Formula & Case & Method & Remark & Infrared band strength per cell for out-of-plane polarisation [km/mol] \\
\hline
α-cristobalite SiO2(101) with 4.9 single silanols per nm² & band of the torsion of OH bonded to Si (mixed with the bend of OH bonded to In; one mode per cell) at the reacting site before the step In-O-H* + HfCl4 → In-O-HfCl3* + HCl (earlier: InMe3 binds at O-H and loses Me as CH4, then H2O replaces the grafted group's Me with OH, releasing CH4 (twice)), 1.6 nm² cell & r2SCAN+rVV10 & not checked against measurements; less sure, as it couples to atoms that were held & 11 \\